Q: What does scalar-relativistic ωB97M-V give for an isolated pair of neutral Cl and As atoms (lowest electronic state found, relative to the separate atoms) (remark: not checked against measurements)?
A: The interaction energy (1.1 Å apart) is 63.26 eV, the interaction energy (1.2 Å apart) is 40.21 eV, the interaction energy (1.3 Å apart) is 24.58 eV, the interaction energy (1.4 Å apart) is 14.19 eV, the interaction energy (1.5 Å apart) is 7.380 eV and the interaction energy (1.6 Å apart) is 2.991 eV.

Q: What does scalar-relativistic CCSD(T) give for an isolated system of one neutral oxygen atom and one neutral xenon atom (pair energy minus the sum of the isolated-atom energies, lowest state found) (remark: not checked against measurements)?
A: The interaction energy (0.5 Å apart) is 868.0 eV, the interaction energy (0.6 Å apart) is 496.6 eV, the interaction energy (0.7 Å apart) is 303.5 eV, the interaction energy (0.8 Å apart) is 191.9 eV, the interaction energy (0.9 Å apart) is 120.4 eV and the interaction energy (1 Å apart) is 73.45 eV.

Task: estimate the scalar-relativistic ωB97M-V result for an isolated system of one neutral arsenic atom and one neutral bromine atom (pair energy minus the sum of the isolated-atom energies, lowest state found) (remark: not checked against measurements).
Answer: interaction energy (2 Å apart) -1.765 eV and interaction energy (2.2 Å apart) -2.638 eV

Task: estimate the scalar-relativistic MP2 result for an isolated system of one neutral hydrogen atom and one neutral vanadium atom (pair energy minus the sum of the isolated-atom energies, lowest state found) (remark: not checked against measurements).
Answer: interaction energy (1.2 Å apart) -0.012 eV and interaction energy (1.3 Å apart) -0.972 eV

Task: estimate the scalar-relativistic r2SCAN result for an isolated pair of neutral Ag and Ba atoms (lowest electronic state found, relative to the separate atoms) (remark: not checked against measurements).
Answer: interaction energy (0.8 Å apart) 716.8 eV, interaction energy (0.9 Å apart) 451.1 eV, interaction energy (1 Å apart) 282.0 eV, interaction energy (1.1 Å apart) 177.5 eV, interaction energy (1.2 Å apart) 113.4 eV and interaction energy (1.3 Å apart) 73.49 eV

Task: estimate the scalar-relativistic ωB97M-V result for an isolated system of one neutral arsenic atom and one neutral niobium atom (pair energy minus the sum of the isolated-atom energies, lowest state found) (remark: not checked against measurements).
Answer: interaction energy (1.3 Å apart) 43.66 eV, interaction energy (1.4 Å apart) 27.53 eV, interaction energy (1.5 Å apart) 16.96 eV, interaction energy (1.6 Å apart) 9.474 eV, interaction energy (1.8 Å apart) 1.247 eV and interaction energy (2 Å apart) -1.981 eV

Q: What does scalar-relativistic Hartree-Fock give for an isolated system of one neutral zinc atom and one neutral zirconium atom (pair energy minus the sum of the isolated-atom energies, lowest state found) (remark: not checked against measurements)?
A: The interaction energy (0.3 Å apart) is 7748.0 eV, the interaction energy (0.35 Å apart) is 5207.2 eV, the interaction energy (0.4 Å apart) is 3629.9 eV, the interaction energy (0.45 Å apart) is 2581.8 eV, the interaction energy (0.5 Å apart) is 1893.1 eV and the interaction energy (0.6 Å apart) is 1048.8 eV.

Q: What does scalar-relativistic Hartree-Fock give for an isolated system of one neutral chromium atom and one neutral cobalt atom (pair energy minus the sum of the isolated-atom energies, lowest state found) (remark: not checked against measurements)?
A: The interaction energy (0.2 Å apart) is 11795.3 eV, the interaction energy (0.25 Å apart) is 7146.0 eV, the interaction energy (0.3 Å apart) is 4583.5 eV, the interaction energy (0.35 Å apart) is 3106.5 eV, the interaction energy (0.4 Å apart) is 2202.8 eV and the interaction energy (0.45 Å apart) is 1575.6 eV.

Task: estimate the scalar-relativistic Hartree-Fock result for an isolated pair of neutral Sr and Re atoms (lowest electronic state found, relative to the separate atoms) (remark: not checked against measurements).
Answer: interaction energy (0.8 Å apart) 604.3 eV, interaction energy (0.9 Å apart) 374.2 eV and interaction energy (1 Å apart) 236.0 eV

Task: estimate the scalar-relativistic ωB97M-V result for an isolated pair of neutral Zn atoms (lowest electronic state found, relative to the separate atoms) (remark: not checked against measurements).
Answer: interaction energy (2 Å apart) 1.837 eV, interaction energy (2.2 Å apart) 0.906 eV, interaction energy (2.4 Å apart) 0.445 eV, interaction energy (2.6 Å apart) 0.210 eV and interaction energy (2.8 Å apart) 0.088 eV

Task: estimate the scalar-relativistic CCSD(T) result for an isolated system of one neutral fluorine atom and one neutral zinc atom (pair energy minus the sum of the isolated-atom energies, lowest state found) (remark: not checked against measurements).
Answer: interaction energy (0.45 Å apart) 719.3 eV, interaction energy (0.5 Å apart) 518.7 eV, interaction energy (0.6 Å apart) 288.0 eV, interaction energy (0.7 Å apart) 170.5 eV, interaction energy (0.8 Å apart) 104.2 eV and interaction energy (0.9 Å apart) 62.32 eV

Q: What does scalar-relativistic r2SCAN give for an isolated system of one neutral ruthenium atom and one neutral palladium atom (pair energy minus the sum of the isolated-atom energies, lowest state found) (remark: not checked against measurements)?
A: The interaction energy (0.35 Å apart) is 8101.7 eV, the interaction energy (0.4 Å apart) is 5554.9 eV, the interaction energy (0.45 Å apart) is 3946.6 eV, the interaction energy (0.5 Å apart) is 2902.0 eV, the interaction energy (0.6 Å apart) is 1656.4 eV and the interaction energy (0.7 Å apart) is 962.7 eV.